Calculated properties

At the DFT (r2SCAN) level, Ag₆MgCa (No. 25) shows a quadrupole coupling size (Mg) of 1.14 MHz and a highest NQR line (Mg) of 0.343 MHz. According to DFT (r2SCAN), ScPd2Cu3 (C2/c) has a quadrupole coupling size (Pd) of 136 MHz and a highest NQR line (Pd) of 37.0 MHz. According to DFT (r2SCAN), Mg3CuIn (C2/m) has a quadrupole coupling size (In) of 50.4 MHz and a highest NQR line (In) of 8.17 MHz. According to r2SCAN+rVV10, VHfSe₄ (No. 12) has a quadrupole coupling size (V) of 3.39 MHz and a highest NQR line (V) of 0.663 MHz. At the r2SCAN+rVV10 level, C16H13ClN2S (P-1) shows a quadrupole coupling size (Cl) of 69.0 MHz and a highest NQR line (Cl) of 34.6 MHz. According to DFT (r2SCAN), MgPt5Zn2 (I4/mmm) has a quadrupole coupling size (Zn) of 5.05 MHz and a highest NQR line (Zn) of 1.51 MHz. According to r2SCAN+rVV10, C17H13NOS2 (P-1) has a quadrupole coupling size (N) of 3.03 MHz and a highest NQR line (N) of 2.40 MHz. According to DFT (r2SCAN), CrTiC₂ (No. 194) has a quadrupole coupling size (Cr) of 11.3 MHz, a highest NQR line (Cr) of 5.73 MHz, a field gradient Vzz (C) of 0.65 ×10²¹ V/m² and a field gradient's asymmetry (C) of 0.02. At the DFT (r2SCAN) level, Sr2Cu6Al3 (R-3c) shows a quadrupole coupling size (Cu) of 22.0 MHz, a highest NQR line (Cu) of 11.6 MHz, a field gradient Vzz (Al) of 1.63 ×10²¹ V/m², a field gradient's asymmetry (Al) of 0.62, a quadrupole coupling size (Al) of 5.79 MHz and a highest NQR line (Al) of 1.63 MHz. According to r2SCAN+rVV10, SnSc₃Na₃Se₈ (No. 166) has a quadrupole coupling size (Sc) of 1.39 MHz, a highest NQR line (Sc) of 0.289 MHz, a field gradient Vzz (Sn) of -2.16 ×10²¹ V/m² and a field gradient's asymmetry (Sn) of 0.00. At the DFT (r2SCAN) level, CaVAsO6 (P-31c) shows a quadrupole coupling size (V) of 1.98 MHz, a highest NQR line (V) of 0.424 MHz, a field gradient Vzz (As) of -0.27 ×10²¹ V/m², a field gradient's asymmetry (As) of 0.00, a quadrupole coupling size (As) of 2.00 MHz and a highest NQR line (As) of 0.999 MHz. At the DFT (r2SCAN) level, ZnMg₁₄Sb (No. 38) shows a quadrupole coupling size (Sb) of 41.5 MHz and a highest NQR line (Sb) of 11.9 MHz.